Simulation summary

Tl2Sr2US6 (C2/m) by HSE06 hybrid DFT -> calculated least direct gap 2.27 eV, calculated band gap with spin-orbit coupling 2.03 eV, calculated least direct gap with spin-orbit coupling 2.07 eV